a-InGaZnO (In:Ga:Zn = 1:1:4), O atom (neighbours Zn at 1.90 Å (which has 3 O), Ga at 1.93 Å (5 O), In at 2.16 Å (4 O); 2.15 Å from the defect) at an O vacancy (charge +2; the missing O was bonded to 1 In and 3 Zn; nearest metals In at 1.6 Å, Zn at 2.5 Å, Zn at 2.5 Å, Zn at 2.7 Å and Ga at 3.0 Å) by r2SCAN ΔSCF (remark: not checked against measurements; a learned potential made the glass; without the cell's charged background, about 0.2 eV higher per unit of positive charge) → O 1s core-level binding energy shift relative to the O average in the defect-free film 0.33 eV
clean TiN(100), surface Ti atom (bonded to 5 N, and to F of the adsorbate; 0.1 Å above the adsorbate-free surface's top heavy atom) beside adsorbed atomic F, at a coverage of 0.86/nm² by PBEsol ΔSCF on r2SCAN+rVV10 geometries (remark: its lab check passed, but had no case like this; its calibration, in a metal, may not carry over) → binding energy of the Ti 2p3/2 photoemission line (zero at the Fermi level, calibrated using one measured line) 455.53 eV
reaction Al(iPr-amd)Cl2* → Al(iPr-amd)Cl* + Cl* on Al/Co-terminated CoAl(110), iPr-amd: N,N'-diisopropylacetamidinate by harmonic transition-state theory on RPBE//rev-vdW-DF2 → log10 of the reaction probability per gas-surface collision at 300 °C -17.5
4H-SiC, O_i, 4H polytype, charge 0, Cs symmetry, atom: the defect's O, with 1 C and 2 Si as neighbours by DFT (r2SCAN) → Einstein wavenumber ν̃_E in the stiffest direction with the remaining atoms held fixed 1050 cm-1, single-atom vibrational frequency along the axis of intermediate stiffness with all other atoms frozen 498 cm-1, Einstein-oscillator wavenumber ν̃_E for one atom vibrating along its axis of smallest force constant in an otherwise rigid lattice 238 cm-1
dissociative ionization of gaseous InO(OH) into In(OH) + O⁺ + 2 e⁻ by electron impact by B2GP-PLYP-D3(BJ)//ωB97X-D3(BJ) (remark: not checked against measurements) → thermodynamic threshold energy at 0 K 15.99 eV
bare Rh(111) surface, C atom (in C2H6N; bonded to 3 H and N; one of 2 alike) of the adsorbed product of the step Hf(NMe2)4 → Hf(NMe2)3* + NMe2*, at a coverage of 1.01/nm² by r2SCAN+rVV10 (remark: the product may have lower forms) → bonded C–H distance 1.10 Å, bonded C–N distance 1.46 Å, vertical position with respect to the top non-H surface atom prior to adsorption 2.7 Å
gaseous Ti(NMe2)3, name: tris(dimethylamido)titanium by ωB97M-V without VV10//ωB97X-D3(BJ) (remark: not checked against measurements) → static electronic polarizability (αxx + αyy + αzz)/3 22.3 Å³
Dy-doped, O-deficient tetragonal Hf0.5Zr0.5O2 (P42/nmc) with Dy on 6.25% of cation sites and compensating vacancies on 1.56% of O sites, unstressed, disorder represented by a single Hf15Zr15Dy2O63 quasirandom cell by hybrid DFT (HSE06) (remark: not checked against measurements) → pseudocubic lattice parameter, shortest axis 5.085 Å, intermediate pseudocubic lattice parameter 5.094 Å, longest pseudocubic lattice parameter 5.176 Å
aqueous oxidation of the Si-Si bond of Si(OSiH3)(SiH3)(OH)-SiH3 (a cluster model of silicon with oxygen) by HO2⁻, extra explicit H2O: 3, etchant: 1 mol/L, reaction type: multistep oxidation by PBE0-D3(BJ)/SMD//B3LYP-D4 (remark: this method missed its lab check) → ΔG‡ at 25 °C (maximum rise in G from the reactants or any prior minimum) 37.7 kJ mol⁻¹, base-10 logarithm of the per-bond Eyring rate in s⁻¹ at 25 °C and an etchant concentration of 1 mol L⁻¹ 6.2
an isolated pair of neutral Na and Cr atoms, lowest electronic state found, classical scattering by the repulsive part of the potential, by centre-of-mass energy by scalar-relativistic Hartree-Fock (remark: not checked against measurements) → momentum transfer cross-section σmt at a collision energy of 100 eV 2.92 Å², momentum transfer cross-section σmt at a collision energy of 300 eV 1.53 Å², momentum transfer cross-section σmt at a collision energy of 1000 eV 0.695 Å², momentum transfer cross-section σmt at a collision energy of 3000 eV 0.313 Å²
CO neutral loss (InH3(CO)⁻ → InH3⁻, gas phase) by ωB97M-V//ωB97X-D3(BJ) (remark: not checked against measurements) → D(0 K) 0.26 eV
WBr2/W(110) by rev-vdW-DF2 → adsorbate net charge from Bader charge analysis -0.56 e, ΔΦ_ads at an area of 1.14 nm² per adsorbate -0.31 eV, highest adsorbate normal-mode frequency (harmonic approximation) 227 cm-1
a Si dangling bond (backed by three Si) near the interface of Al2O3 on Si(001), 0.9 Å into the Si from interface 1, the upper (001) face of Si against Al2O3, total charge 0, reaction: Si-H + H′2 → Si-H′ + HH′ by r2SCAN+rVV10 + transition-state theory with a kT/h prefactor (remark: one path at one site in one model; more than one step, with one saddle converged; the same calculation in HSE06 missed its lab check) → log10 of the ZPE-corrected forward rate constant in s⁻¹ at 125 °C -6.7, log10 of the ZPE-corrected forward rate constant in s⁻¹ at 400 °C 1.5, base-10 logarithm of the reverse rate constant (s⁻¹) including zero-point energy at 125 °C -6.7, base-10 logarithm of the reverse rate constant (s⁻¹) including zero-point energy at 400 °C 1.5
HfSiO4 (I41/amd), vacancy of O next to interstitial H, charge 0, spin 1/2, about Cs symmetry, nucleus: Si with 4 O at 1.62 to 1.63 Å, 3.6 Å from the atom with the most spin by hybrid DFT (HSE06) (remark: this charge is never the stable one) → site spin magnetisation (Voronoi-cell integration) 0.010 electrons, s-orbital spin population in the atom's PAW sphere 0.005 electrons, atomic p spin population ρp (PAW sphere) 0.002 electrons, d-orbital spin population in the atom's PAW sphere 0.002 electrons
wurtzite AlN, Si_N, M_tot = 1 μ_B at q = 0, M_tot = 0 μ_B at q = -1 by hybrid DFT (HSE06) (remark: from an extrapolated curve; such barriers missed their lab check, and real ones can be far lower) → classical barrier for hole capture at charge state -1 (configuration-coordinate diagram) 1.95 eV
amorphous InGaZnO4, In atom (bonded to 6 O; 2.92 Å from the defect) at interstitial H (charge +1; as a hydroxyl; nearest metals Ga at 2.5 Å, Zn at 2.5 Å, Zn at 2.7 Å, Ga at 2.7 Å and Ga at 2.8 Å) by DFT (r2SCAN) (remark: not checked against measurements; a learned potential made the glass; includes a lasting rearrangement of the glass; without the cell's charged background, about 0.2 eV higher per unit of positive charge; with the core hole its sign may differ) → initial-state contribution to the In 1s binding energy shift from the average over In atoms in the defect-free film -0.03 eV, change in the atom's initial-state In 1s binding energy on introducing the defect 0.15 eV
Pd2In (Pnma), after r2SCAN structural relaxation, unit cell with b < a < c by LAK + Boltzmann transport with a constant relaxation time (remark: the same calculation in r2SCAN missed its lab check on Hall coefficients for a constant mean free path; the mean Hall coefficient's sign depends on the scattering that is assumed; so anisotropic that a polycrystal's value can lie far from the mean) → ordinary RH (B ∥ a, B → 0, 295 K) 0.639 ×10⁻¹⁰ m³/C, ordinary RH (B ∥ b, B → 0, 295 K) -1.94 ×10⁻¹⁰ m³/C, initial slope dρ_H/dB of the ordinary Hall resistivity at 295 K for B ∥ c (negative if electron-like) 0.873 ×10⁻¹⁰ m³/C, directional mean of the ordinary Hall coefficient for ωcτ ≪ 1 at 295 K (RH < 0 for electrons) -0.141 ×10⁻¹⁰ m³/C
solid W(C6H9)(C5H5)(CO)2 (C6H9 has SMILES C1=CCCC[CH-]1), hypothetical molecular crystal, P21/c, primitive cell containing 4 f.u., structure prototype: the Cr analog by PBE0-D4//rev-vdW-DF2 (remark: the same calculation in rev-vdW-DF2 missed its lab check on differences between like compounds) → static sublimation energy without vibrational contributions 103.8 kJ mol⁻¹, estimated sublimation enthalpy ΔH_sub at 298 K (static ΔE_sub − 2RT) 98.9 kJ mol⁻¹, D4 London dispersion contribution to the sublimation energy (no vibrations) 102.2 kJ mol⁻¹
LaNi4B (P6/mmm), r2SCAN lattice parameters and atomic positions by PBEsol + Boltzmann transport with a constant mean free path (remark: not checked against measurements) → transverse orbital magnetoresistance ratio averaged over three axes for field times mean free path of 100 T nm 2.3 %, transverse orbital magnetoresistance ratio averaged over three axes for field times mean free path of 1000 T nm 54 %, longitudinal orbital MR (three-axis average, field × mean free path = 100 T nm) 1.3 %, longitudinal orbital MR (three-axis average, field × mean free path = 1000 T nm) 31 %
a-InGaZnO (In:Ga:Zn = 3:2:1), Zn atom (neighbours O at 1.86, 1.93 and 1.95 Å; nearest metal Ga at 2.91 Å; 2.83 Å from the defect) at an O vacancy (charge +2; the missing O was bonded to 2 In and 1 Zn; nearest metals In at 2.3 Å, In at 2.6 Å, Zn at 2.8 Å, Ga at 2.9 Å and Ga at 3.4 Å) by DFT (r2SCAN) (remark: such values missed their lab check; a learned potential made the glass) → QCC C_Q for Zn-67 44.9 MHz, asymmetry ηQ of the quadrupole coupling tensor 0.46
HfF4(100) plus one HfF4 unit, reaction Hf(acac)3* + F* + Hacac(g) → Hf(acac)4* + HF(g) at the added Hf atom (originally bonded to 6 F), periodic surface cell, 1.52 nm² in area by ωB97M-V//r2SCAN+rVV10 (remark: not checked against measurements; a state may be metastable; crowded by its periodic images) → reaction energy of the ligand's uptake 0.66 eV
YAl3N4 (Cm), Mo_Y, atomically ordered alloy by hybrid DFT (HSE06) → zero-phonon line for hole capture in charge state +1 1.92 eV, E_rel (h⁺ capture at q = +1) 0.73 eV, average phonon energy ⟨ħω⟩ for hole trapping at a defect of charge +1 81 meV, lower bound on the HR factor for hole capture at charge +1 9.0, classical activation energy for non-radiative capture of a hole by the defect with charge +1 0.49 eV, emission peak energy for radiative hole capture in charge state +1 1.19 eV
gas-phase reaction Y(NEtMe)3 → Y(NEtMe)2 + NEtMe by r2SCAN-D4//PBE0-D3(BJ) (remark: not checked against measurements) → bond dissociation enthalpy at 298 K 326.5 kJ mol⁻¹
intermediate in the aqueous cleavage of the Si-N bond of Si(NHSiH3)3-NH2 (a cluster model of silicon nitride) by H2F3⁻, 3 further explicit waters, etchant at 1 mol/L, associative path; at this point: adduct by B3LYP-D4/C-PCM → distance between the central Si and the leaving N 1.980 Å, Si–F distance to the incoming group 1.749 Å, angle subtended at the central atom by the added group and the leaving group 180 deg
gas-phase electron-impact dissociative ionization SiH2(CO) + e⁻ → CO⁺ + SiH2 + 2e⁻ by PBE0-D3(BJ)//ωB97X-D3(BJ) (remark: not checked against measurements) → thermodynamic threshold energy at 0 K 15.33 eV
the reaction BOC(CH3)(CHC(CH3)(O))* → acac* + B* on Ru(0001), acac: acetylacetonate by harmonic transition-state theory on RPBE//rev-vdW-DF2 → log10 kf(200 °C) in s⁻¹ 0.1, log10 kf(300 °C) in s⁻¹ 2.4, log10 kf(400 °C) in s⁻¹ 4.0, base-10 logarithm of the per-site reverse rate constant in s⁻¹ at 300 °C and unit coverages 8.3
gas-phase reaction TaCl(NH2)4 → TaCl(NH2)3 + NH2 by a collision-limit estimate on ωB97M-V//PBE0-D3(BJ) (remark: not checked against measurements) → upper bound on log10(k∞/s⁻¹) at 200 °C -20.2, upper bound on log10(k∞/s⁻¹) at 300 °C -13.4, upper bound on log10(k∞/s⁻¹) at 400 °C -8.6
pristine Pt(111), reaction MoO2Cl2 → MoO2Cl* + Cl* at a full inhibitor layer of ethanol (bound by EtOH → C2H5O* + ½ H2; 4.2 per nm²), less one molecule per cell,, 1.67 nm² of surface per supercell by rev-vdW-DF2//r2SCAN+rVV10 (remark: not checked against measurements; a lower path may exist; from a constrained structure, not a true saddle; the top may be a constrained point on the way into the layer) → transition-state energy relative to the separated reactants 0.05 eV, shift of the transition-state energy by the inhibitor, inhibited less uninhibited surface, each at its best site 1.14 eV
amorphous oxide of In and Ga in the atomic ratio 1:1, Ga atom (bonded to 4 O; 2.80 Å from the defect) at interstitial H (charge +1; as a hydroxyl; nearest metals In at 2.6 Å, Ga at 2.8 Å, In at 2.8 Å, Ga at 3.0 Å and Ga at 3.0 Å) by DFT (r2SCAN) (remark: such values missed their lab check; a learned potential made the glass) → gallium-71 quadrupolar coupling C_Q 22.0 MHz, asymmetry ηQ of the quadrupole coupling tensor 0.34
sapphire (Al2O3), Si_Al-V_Al, q = -2, point group C3 by HSE06 at r2SCAN's lattice → average Si–O bond length over 3 bonds to the defect Si 1.770 Å
MgZn2-type ScOs2, (10-10) single crystal, in-plane transport perpendicular to [-12-10], fully diffuse surface scattering (p = 0) by r2SCAN + a Boltzmann size-effect model (remark: not checked against measurements; its bulk resistivity comes from a calculation that missed its lab check; the mean free path is too short for Boltzmann transport to be reliable) → resistivity of a 5 nm wide square wire at 295 K 42.3 micro-ohm cm, resistivity of a 10 nm wide square wire at 295 K 39.3 micro-ohm cm, resistivity of a 20 nm wide square wire at 295 K 37.9 micro-ohm cm
I atom loss from gaseous AlBrI to form AlBr by r2SCAN-D4//ωB97X-D3(BJ) (remark: not checked against measurements) → bond strength (BDE, 0 K) 1.93 eV